Calculated properties

At the r2SCAN+rVV10 level, an N atom (bonded to 2 C and Si, and to Si of the surface) of intact adsorbed SiH3(NMe2) on pristine p(2×2)-reconstructed Si(100) with buckled dimers (coverage 0.85 per nm²) (remark: at best metastable, as a reacted form is lower) shows a N–C bond length of 1.49 Å, a N–Si bond length of 1.88 Å, a r(N_ads–Si_surf) of 1.94 Å and a z coordinate relative to the highest non-hydrogen atom of the slab without adsorbate of 1.5 Å.

According to r2SCAN+rVV10, an N atom (in C8H25N4Zr; bonded to 2 C and Zr, and to Ga of the surface) of reacted Zr(NMe2)4 (turned into C8H25N4Zr (with H from the slab, on Ga and O)) on amorphous InGaZnO4 with 6.9 OH per nm² (coverage 0.86 per nm²) (remark: one small patch, and a learned potential made the glass; the surface is metastable, as it has a lower form; other products may be lower) has a N–C bond length of 1.48 Å, a N–Zr bond length of 2.44 Å, a r(N_ads–Ga_surf) of 1.96 Å and a z coordinate relative to the highest non-hydrogen atom of the slab without adsorbate of 0.8 Å.